Simulation summary

crystal  symmetry  case  theory  lowest optical phonon frequency at Γ (imaginary shown as negative) [cm-1]
BiSbTe$_5$  Cm  -2% axial strain in the [010] direction  PET-MAD-S 1.6+D3(BJ) (machine-learned potential)  36.79